{"compound": "MgY2Ga2", "space_group": "P4/mbm", "system": "neutral Mg vacancy, 30-atom cell", "method": "SG4", "density of states within about 0.4 eV of the Fermi level [states/eV per atom]": 0.769}
{"compound": "Al1 Ga2 Ir3", "space_group": "P4/mmm, No. 123", "method": "r²SCAN", "remark": "doubtful: the average over energy may be far from the value at the Fermi level itself, and can even change the other way", "density of states within about 0.4 eV of the Fermi level [states/eV per atom]": 0.382}
{"compound": "Mo1 S2 Te2 Ti1", "space_group": "P-6m2, No. 187", "system": "neutral tellurium-on-titanium antisite (TeTi), calculated in a cell of 24 atoms", "method": "r²SCAN+rVV10", "density of states within about 0.4 eV of the Fermi level [states/eV per atom]": 0.464, "net spin moment of the cell [μB]": 0.000, "largest spin moment on one atom [μB]": 0.000}
{"compound": "Hf2Zr3TiN6", "space_group": "C2/m", "system": "Ta substituting for Hf, 1 in 6", "method": "GGA-PBEsol", "density of states within about 0.4 eV of the Fermi level [states/eV per atom]": 0.364}
{"compound": "C7 Hf2 Nb2 Ta3", "space_group": "R-3m, No. 166", "method": "MS1", "density of states within about 0.4 eV of the Fermi level [states/eV per atom]": 0.280}
{"compound": "Mn1 Pt9 Zr2", "space_group": "P4/mmm, No. 123", "method": "r²SCAN+rVV10", "density of states within about 0.4 eV of the Fermi level [states/eV per atom]": 0.506, "spin polarisation near the Fermi level [%]": 11.42, "largest spin moment on one atom [μB]": 4.294}
{"compound": "Si8 Ti3 V1", "space_group": "C2, No. 5", "method": "r²SCAN+SOC", "density of states within about 0.4 eV of the Fermi level [states/eV per atom]": 0.344}
{"compound": "Hf4 In1 Mg1 N2", "space_group": "P-6m2, No. 187", "system": "neutral vacant nitrogen site (VN), calculated in a cell of 32 atoms", "method": "LDA", "density of states within about 0.4 eV of the Fermi level [states/eV per atom]": 0.537}